Calculations on AlFe2Ti (space group P4/mmm) with vdW-DF2 yield a net magnetic moment μ of 0.1 μ_B/atom. As measured, AlFe2Ti (phase not stated) has a saturation moment per atom of 0.0275 μB (4.2 K).

With DFT-r2SCAN, we obtain for Al4MnNi5 (space group P4/mmm) a net magnetic moment μ of 0.4 μ_B/atom.